DFT results

At the vdW-DF3-opt2 level, the (010) facet of Sc7Rh2Se2 (space group Imm2) (t_film = 7.0 Å) shows a calculated band gap of 0.00 eV.
At the r²SCAN+SOC level, the Au_Pd defect (next to 3 Cd and 6 La) in LaPdCd (space group P31m) (on 1 of 9 sublattice sites) shows a DOS near EF (about ±0.4 eV) of 0.690 states/eV per atom.
At the DFT (LDA) level, CaIrO3 (space group Pnma) (remark: doubtful: it includes the strain energy of another functional's geometry) shows an E_form of -2.16 eV per atom.
At the DFT-r2SCAN level, the (110) facet of Fe7Ga3 (space group C2/m) (t_film = 10.5 Å) shows a magnetization M of 1.82 Bohr magnetons per atom.